First-principles data

Cu3AlSc4 (Im-3m, No. 229) by PW91 (remark: doubtful: it includes the strain energy of another functional's geometry) -> energy of mixing ΔE_mix (reference states: ScCu and ScAl, both in space group Pm-3m) 17.79 meV/atom